compound, symmetry, system, functional, remark, result
vacuum-separated ZrO₂ (011) slab containing 8 cation planes and constructed from the non-centrosymmetric orthorhombic structure (space group Pca2_1), -, "polar axis c, with 2 × (F⁻ added on the positive face and O replaced by F on the negative face) per 38 Å² cell", PBEsol on r2SCAN+rVV10 geometries, not checked against measurements; includes the effect of the field from its faces' net charge; the bare film is only metastable; it may have no barrier to the lower form; only metastable, "reaction energy per pair of surface charges added to the bare film, consuming HF and releasing H₂O (negative = favorable) -2.339 eV"
Sb2Te3, -, "recoiling Te atom, tetradymite structure, bonded to 3 Sb, 140-atom cell at 0 K, at r2SCAN+rVV10's lattice, kicked along [0.09 0.91 -1 0.08], 16° from pointing at a bonded neighbour, on a line that passes 0.8 Å from the Sb atom 2.9 Å ahead, one trajectory after a recoil of 17.2 eV", r2SCAN molecular dynamics, -, recoil atom displacement after 80.04 fs 1.86 Å; recoil atom displacement after 117.18 fs 2.23 Å; recoil atom displacement after 177.42 fs 2.67 Å; recoil atom displacement after 265.59 fs 2.86 Å; recoil atom displacement after 393.09 fs 2.45 Å; recoil atom displacement after 588.09 fs 1.41 Å
monoclinic HfO2, P21/c, "F on O's site next to Zr on Hf's site, charge 0, spin 1/2, on the O site with 3 Hf at a mean 2.08 Å, about C1 symmetry, nucleus: Hf with 7 O at 2.05 to 2.25 Å, 3.36 Å from the atom with the most spin", r2SCAN on HSE06 geometries, hardly checked against measurements for such a metal; the isotropic part lacks core polarization, isotropic component of the ¹⁷⁷Hf hyperfine tensor 13.8 MHz; ¹⁷⁷Hf anisotropic hyperfine parameter b (A∥ = a + 2b) -0.48 MHz
"initially bare Al(110), then modified (added Cl: 1.1 per nm²)", -, "recoil ejection of Cl from the surface, kick along the outward normal to the Cl atom, which has 1 Cl-Al bond to the surface and is outermost, 0.90 nm² cell at 0 K", r2SCAN molecular dynamics, this method missed its lab check on differences between elements' cohesive energies; the fragment may still share charge with the slab where its flight was stopped, threshold recoil energy Eth 4.84 eV; ratio of the recoil energy threshold to the removal energy with atoms held fixed 1.26
second transition state in the aqueous cleavage of the Si-O bond of Si(NH2)(OH)2-OSiH3 (a cluster model of silicon oxynitride) by HF with HCl, -, "3 further explicit waters, etchant at 1 mol/L, its parts already together, associative path; at this point: H transfer", ωB97M-V/SMD//B3LYP-D4, -, WBI of the Si–O bond to the leaving group 0.47; IAO net charge q(Si) of the central atom 1.91 e; charge of the departing O atom in the intrinsic atomic orbital basis -0.90 e
amorphous In-Ga-Zn-O (In:Ga:Zn = 2:1:3), -, "O atom (neighbours Zn at 1.86 Å (which has 4 O), Zn at 1.90 Å (4 O), In at 2.09 Å (5 O)), defect-free, quenched sample 3, 1 eV broadening, energy scale calibrated to ZnO's measured peak", r2SCAN with half a core hole, such values missed their lab check; a learned potential made the glass, "X-ray absorption onset E_onset at the O K edge (0.25 Mb criterion) 531.54 eV; E_centroid (O K-edge XAS, 528–548 eV) 538.57 eV; energy of the 1st of 2 peaks in the oxygen K-edge X-ray absorption spectrum 534.8 eV; O K-edge absorption peak energy (2nd of 2 peaks) 543.8 eV"
cubic Y2O3, Ia-3, "Ca on Y's site next to Hf on Y's site, charge +1, spin 1/2, on the Y site with 6 O at a mean 2.28 Å and the Y site with 6 O at a mean 2.28 Å, about C1 symmetry", r2SCAN on HSE06 geometries, -, spin population summed over all Ca atoms 0.00 electrons; spin population summed over all Hf atoms 0.00 electrons; spin population summed over all O atoms 1.03 electrons; spin population summed over all Y atoms -0.03 electrons
EtCpH adsorbed on Al/Ru-terminated RuAl(110), -, EtCpH: 1-ethylcyclopentadiene, detailed balance with unit sticking on rev-vdW-DF2, this method missed its lab check on binding energies, log10 of the rate constant for desorption in s⁻¹ at 200 °C -4.1; log10 of the rate constant for desorption in s⁻¹ at 300 °C -0.1; log10 of the rate constant for desorption in s⁻¹ at 400 °C 2.7
"hydroxylated rutile SnO2(110), with 4.7 terminal OH and 4.7 bridging OH per nm²", -, "Ga atom (in C2H6GaO; bonded to O and C, and to 2 O of the surface) of the adsorbed product of the step O-GaEt2* + H2O → O-GaEt(OH)* + C2H6 (earlier: GaEt3 binds at O-H and loses Et as C2H6), coverage 0.78 per nm²", r2SCAN ΔSCF on r2SCAN+rVV10 geometries, "its lab check passed, but had no case like this; its calibration, in a metal, may not carry over; the product may have lower forms", "Ga 2p3/2 core ionization energy (relative to the vacuum level of the surface with no adsorbate, calibrated using one experimental peak) 1122.70 eV"
elementary step C₂H₄* + O* → CH₂CH* + OH* on Rh(100), -, -, RPBE//rev-vdW-DF2, -, activation energy Ea (reference: reactants adsorbed separately) 1.14 eV
α-cristobalite SiO₂(101) with a single-silanol density of 4.9 nm⁻², -, "reaction O-H* + SiCl4 + NMe3 → O-SiCl3* + NMe3·HCl (first ligand exchange), 1.63 nm² cell", r2SCAN+rVV10, not checked against measurements, "ΔE_coads, both molecules before reaction, negative if bound -1.34 eV; E_rxn (non-interacting reactants to non-interacting products) -1.19 eV; reaction energy from separated reactants to separated products at the most favorable site found -1.32 eV; ΔE (separated reactants → adsorbed products, before desorption) -2.59 eV; gaseous product desorption energy 1.40 eV"
amorphous In-Zn oxide (In:Zn = 2:1), -, "Zn atom (bonded to 4 O; 3.20 Å from the defect) at interstitial H (charge -1; as a hydroxyl; nearest metals In at 2.6 Å, In at 2.8 Å, In at 2.8 Å, In at 2.8 Å and In at 3.2 Å)", r²SCAN, "not checked against measurements; a learned potential made the glass; it may ionize in a larger cell; metals trap two of the electrons, and in HSE06 such forms are almost never as stable as charge +1; includes a lasting rearrangement of the glass; without the cell's charged background, about 0.2 eV higher per unit of positive charge; with the core hole its sign may differ", Zn 1s XPS binding energy shift (initial-state approximation) referenced to the mean of all Zn sites in the defect-free film -0.15 eV; initial-state Zn 1s core-level binding energy shift relative to the same atom in the defect-free structure -0.03 eV
wurtzite ZnO, P63mc, "In on Zn's site next to interstitial H, net spin 1 μB at charge +1 and 0 μB at charge 0, in a metastable form at charge 0", HSE, one charge is never the lowest (negative U); the pair isn't bound at some charges; such energies were too low in their lab check, "vertical optical ionization energy, electron to the conduction band, initial charge state 0 0.89 eV; Eem for hole capture at q = 0 (vertical, if radiative) 1.65 eV"
"Ge-substituted Pca2₁ Hf₀.₇₅Zr₀.₂₅O₂, 3.12% of cation sites", -, "stress-free, one quasi-random Hf23Zr8GeO64 cell, uniform polarization reversal with the polar and spacer layers swapping roles", r2SCAN+rVV10, this method missed its lab check; another path to the same state is lower; real films switch at far lower fields, "forward intrinsic coercive field (maximum-slope estimate from the switching path) 14.0 MV/cm; Ec,int from the path's maximum slope, backward direction 14.2 MV/cm"
bare amorphous Al2O3, -, "Ga atom (bonded to 2 C, and to O of the surface) of intact adsorbed GaMe3, coverage 0.90 per nm²", r2SCAN ΔSCF on r2SCAN+rVV10 geometries, "not checked against measurements; one small patch, and a learned potential made the glass; partly dissociated, with a bond stretched by over 18%; at best metastable, as a reacted form is lower", Ga 2p3/2 core-level shift with respect to Ga bound to 3 C in gaseous Ga(CH3)3 0.12 eV; initial-state component of the Ga 2p3/2 core-level shift (CLS) with respect to Ga bonded to 3 C in the free GaMe3 molecule 0.87 eV; final-state term of the Ga 2p3/2 CLS (total minus initial-state part) relative to Ga bonded to 3 C in gaseous GaMe3 -0.75 eV
Au, No. 225, Ti substitutional (Ti_Au), PBEsol on r2SCAN geometries, not checked against measurements; a moment differs between the k-meshes, "dissolution energy of Ti, referenced to bulk Ti -1.35 eV"